compound	symmetry	case	theory	remark	surface energy σ [J/m^2]	measured
C54 TiSi2(010) slab	-	film thickness 12.3 Å	PET-MAD-S 1.6 (machine-learned potential)	-	2.0	-
intermetallic CoRh(110) slab	No. 123	film thickness 7.5 Å	MACE-MPA-0 (machine-learned potential)	-	2.3	-
Ca2MgPtPd	Imm2	(100) surface, 4.3 Å film	SevenNet-l3i5 (machine-learned potential)	-	0.7	-
TiTaAl4	Amm2	(010) surface, 7.7 Å film	DFT-r2SCAN	doubtful: it includes the strain energy of another functional's geometry	1.9	-
PdNiSi2 (palladium nickel silicide)	No. 4	(100) facet, film thickness 4.5 Å	MACE-MPA-0 (machine-learned potential)	-	0.9	-
S(11-20) slab	No. 221	film thickness 16.0 Å	DFT-PBEsol	-	0.4	-
intermetallic WMo2(010) slab	No. 69	film thickness 8.9 Å	DFT-PBEsol	-	3.3	-
Li2HOI(001) slab	No. 62	film thickness 13.2 Å	DFT-r2SCAN	doubtful: it includes the strain energy of another functional's geometry	0.2	-
RuGe2 (ruthenium germanide)	No. 225	(111) facet, film thickness 6.8 Å	MACE-MPA-0 (machine-learned potential)	-	0.6	-
ScAlSb2 (scandium aluminum antimonide)	No. 160	(11-20) facet, film thickness 6.7 Å	SCAN	doubtful: it includes the strain energy of another functional's geometry	0.7	-
rhombohedral Bi	R-3m	(0001) surface, 11.5 Å film	DFT (LDA)	-	0.4	Bi (phase not stated): mean surface energy 0.55 J/m² (523 K, approximate value)
In2GaN3 (indium gallium nitride)	No. 119	(100) facet, film thickness 5.2 Å	DFT-PBE	-	1.4	-
CaV2As2	P-3m1	(11-20) surface, 3.9 Å film	PET-OMat-S (machine-learned potential)	-	1.1	-
ordered In0.2Ga0.8P0.6As0.4(010) slab	No. 8	film thickness 4.0 Å	DFT-r2SCAN	doubtful: it includes the strain energy of another functional's geometry	0.6	-
Sr2HfO4 (strontium hafnium oxide)	No. 55	(010) facet, film thickness 15.5 Å	DFT-PBE	-	1.1	-
δ′-Ti2N(001) slab	-	film thickness 11.1 Å	DFT-PBE	-	1.9	-